CoPtGeSi (space group P21), (001) surface, 11.0 Å film / DFT (PBE) / surface formation energy 1.0 J/m^2
PtCuAl3 (space group P3m1), (11-20) surface, 8.5 Å film / DFT (PBE) / surface formation energy 1.2 J/m^2
Zn3SSe2 (space group No. 156), (11-20) face, 6.0 Å thick / PET-OMAD-S (machine-learned potential) / surface formation energy 0.4 J/m^2
Ga2AlNP2 (space group No. 44), (100) face, 3.6 Å thick / PW91 (remark: doubtful: it includes the strain energy of another functional's geometry) / surface formation energy 0.7 J/m^2
CaB6 (space group Pm-3m), (110) surface, 11.7 Å film / DFT-LDA (remark: doubtful: it includes the strain energy of another functional's geometry) / surface formation energy 3.2 J/m^2
TiAuCu2 (space group No. 123), (110) face, 8.9 Å thick / rVV10 (remark: doubtful: it includes the strain energy of another functional's geometry) / surface formation energy 1.4 J/m^2
rutile SnO2 (space group P42/mnm), (110) surface, 13.5 Å film / DFT-LDA (remark: doubtful: it includes the strain energy of another functional's geometry) / surface formation energy 1.3 J/m^2
MgHgS2 (space group R3m), (11-20) surface, 8.3 Å film / PW91 (remark: doubtful: it includes the strain energy of another functional's geometry) / surface formation energy 0.4 J/m^2